Bi3Se4 in R-3m, -3% biaxial strain in the (0001) plane, other dimensions held by TPSS => density of electronic states g(E) within roughly 0.2 eV on either side of the Fermi level 0.431 states/eV per atom
Ge2H6O2S in No. 63, -1.5% uniaxial strain along [010] by TPSS => electron band mass 0.82 m0
C42F28 in No. 2 by r2SCAN+D3(BJ) (remark: doubtful) => electron band mass 9.11 m0
GeN2Ti3 in No. 194 by DFT-HSE06 => computed band-gap energy 0.0 eV
CrIr5 in No. 189 by PET-OMat-S (machine-learned potential) => volume 14 A^3/atom
AlMo4Ti5 in No. 123 by DFT-r2SCAN => lattice parameter a 3.207 Å, unit-cell parameter c 15.47 Å, mass per unit volume 6.784 g/cc, average nearest-neighbor distance 2.718 Å
ScTiPd in P-62m by DFT-HSE06 => density of electronic states g(E) within roughly 0.2 eV on either side of the Fermi level 0.531 states/eV per atom
HgLi2S2SnTe2 in No. 40 by DFT (LDA) (remark: doubtful: it includes the strain energy of another functional's geometry) => relative energy vs. Fmm2 ordering 80.48 meV atom⁻¹
AlInPSb in No. 17 by PET-MAD-S 1.6 (machine-learned potential) => volume 27 A^3/atom
Fe5MnPt6 in Immm by DFT-PBEsol (remark: not the ground state) => density of electronic states g(E) within roughly 0.4 eV on either side of the Fermi level 0.876 states/eV per atom, spin polarization near E_F -15.36 %, maximum local spin moment 3.404 Bohr magnetons
PtRuNiSi3 in Pm by TM => density of electronic states g(E) within roughly 0.4 eV on either side of the Fermi level 0.293 states/eV per atom
GaInO8Ta2 in No. 8 by DFT-HSE06 => computed band-gap energy 5.7 eV
O3Sc4 in No. 139, on the lattice of Y4O3 by revTPSS => computed band-gap energy 0.0 eV
Fe13Ge3 in Pm-3m, +1.5% uniaxial strain along [110] by CHGNet 0.3.0 (machine-learned potential) => volume 12 A^3/atom
Co4Ge4Hf3 in No. 71 by DFT-HSE06 => volume 14 A^3/atom
Co5Fe3Mn2 in No. 123 by DFT-PBEsol => magnetic moment 0.8 μ_B/atom